crystal, space group, theory, result, lab value
triclinic Na2PdIBr6, "P1, triclinic", r²SCAN+rVV10 shifted to the HSE06 gap, refractive index n at 29° from [010] (λ = 589 nm) 2.81; real part of the refractive index at 589 nm with the electric field 26° off the a axis 2.47; 589 nm refractive index for polarization 32° off the c-axis 3.24, -
orthorhombic RbGeSbO5, "Pna21, orthorhombic", r²SCAN shifted to the HSE06 gap, refractive index n along [100] at λ = 589 nm 1.75; real part of the refractive index for E ∥ b at 589 nm 1.75; refractive index at 589 nm for light polarized along c 1.74, -
monoclinic KHg(SCN)3, "P21/m, monoclinic", r²SCAN shifted to the HSE06 gap, "real part of the refractive index for E ∥ b at 589 nm 1.74; RI (589 nm, ⊥ bc plane) 2.09; refractive index at 589 nm for light polarized along c 2.19", "KHg(SCN)3 (phase not stated): refractive index 1.735 (single crystal, at 589 nm, least principal value); KHg(SCN)3 (phase not stated): refractive index 1.88 (at 589 nm, greatest principal value)"
Li2USn3Se6, C2/m, r²SCAN+rVV10 shifted to the HSE06 gap, real part of the refractive index for E ∥ b at 589 nm 3.41; real part of the refractive index at 589 nm with the electric field 28° off the a axis 3.54; 589 nm refractive index for polarization 46° off the c-axis 3.70, -
rhombohedral CuAu3Te2, "R-3m, rhombohedral", r²SCAN+rVV10 shifted to the HSE06 gap, ordinary refractive index at 589 nm 3.86; refractive index at 589 nm for light polarized along c 4.09, -
monoclinic RbCa2CeCl8, "P2/m, monoclinic", r²SCAN+U shifted to the HSE06 gap, 589 nm refractive index for polarization 34° off the c-axis 1.57; real part of the refractive index at 589 nm with the electric field 35° off the a axis 1.59; real part of the refractive index for E ∥ b at 589 nm 1.60, -
triclinic MgMn5Cr(PO4)6, "P1, triclinic", r²SCAN+U shifted to the HSE06 gap, refractive index n at 41° from [010] (λ = 589 nm) 1.80; 589 nm refractive index for polarization 5° off the c-axis 1.87; real part of the refractive index at 589 nm with the electric field 36° off the a axis 1.95, -
ZnC4N2H4I2, P21/m, r²SCAN+rVV10 shifted to the HSE06 gap, real part of the refractive index for E ∥ b at 589 nm 1.85; real part of the refractive index at 589 nm with the electric field 25° off the a axis 1.90; 589 nm refractive index for polarization 45° off the c-axis 2.20, -
trigonal Li4InBr5, "P3m1, trigonal", r²SCAN+rVV10 shifted to the HSE06 gap, ordinary refractive index at 589 nm 1.93; refractive index at 589 nm for light polarized along c 1.91, -
CsLiLa2Se4, Cmcm, r²SCAN+rVV10 shifted to the HSE06 gap, refractive index n along [100] at λ = 589 nm 2.51; real part of the refractive index for E ∥ b at 589 nm 2.45; refractive index at 589 nm for light polarized along c 2.49, -
PrLuO3 perovskite, -, r²SCAN shifted to the HSE06 gap, refractive index n along [100] at λ = 589 nm 2.05; real part of the refractive index for E ∥ b at 589 nm 2.00; refractive index at 589 nm for light polarized along c 2.07, -
orthorhombic CuAu3F9, "C2221, orthorhombic", r²SCAN shifted to the HSE06 gap, refractive index n along [100] at λ = 589 nm 1.87; real part of the refractive index for E ∥ b at 589 nm 2.35; refractive index at 589 nm for light polarized along c 3.66, -
orthorhombic KTlCuCl3, "Cmcm, orthorhombic", r²SCAN+rVV10 shifted to the HSE06 gap, refractive index n along [100] at λ = 589 nm 1.98; real part of the refractive index for E ∥ b at 589 nm 1.99; refractive index at 589 nm for light polarized along c 2.01, -
orthorhombic TlTaSe3, "Pnma, orthorhombic", r²SCAN shifted to the HSE06 gap+SOC, refractive index n along [100] at λ = 589 nm 3.80; real part of the refractive index for E ∥ b at 589 nm 3.01; refractive index at 589 nm for light polarized along c 4.08, -
C16H26NiO2S4, P-1, r²SCAN+rVV10 shifted to the HSE06 gap, 589 nm refractive index for polarization 32° off the c-axis 1.62; real part of the refractive index at 589 nm with the electric field 36° off the a axis 1.85; refractive index n at 39° from [010] (λ = 589 nm) 1.91, -
Ra2La2Cu2Ti2O11, P4/mmm, r²SCAN shifted to the HSE06 gap, ordinary refractive index at 589 nm 2.52; refractive index at 589 nm for light polarized along c 2.17, -